the Lu–Hg pair (neutral atoms, isolated) (screened-to-unscreened ratio of the internuclear potential, for the lowest state found) was studied in scalar-relativistic r2SCAN (remark: not checked against measurements), where its Coulomb screening function at an internuclear distance of 0.45 Å equals 0.0414, its Coulomb screening function at an internuclear distance of 0.5 Å equals 0.0324, its Coulomb screening function at an internuclear distance of 0.6 Å equals 0.0197, its Coulomb screening function at an internuclear distance of 0.7 Å equals 0.0126, its Coulomb screening function at an internuclear distance of 0.8 Å equals 0.00827 and its Coulomb screening function at an internuclear distance of 0.9 Å equals 0.00552.